Computed values

CdPd₅As [P4/mmm], arsenic-site silicon, substituted fraction x = 1/4 | r²SCAN | substitutional energy -0.51 eV